Task: estimate the r2SCAN+rVV10 result for a free-standing (101) slab of tetragonal (P42/nmc) Hf₀.₅Zr₀.₅O₂ with 8 cation layers (4 O replaced (2 F for each) per 45 Å² surface cell per side, layer-by-layer Hf/Zr ordering, indices of the 3.6 × 3.6 × 5.2 Å bulk cell) (remark: not checked against measurements; it may have no barrier to the lower form; only metastable; the k-mesh can miss a band edge).
Answer: higher-vacuum-level-side electron affinity 4.01 eV, depth of the conduction band minimum below the lower of the two surface vacuum levels 3.91 eV and calculated bandgap (counting any surface states) 4.34 eV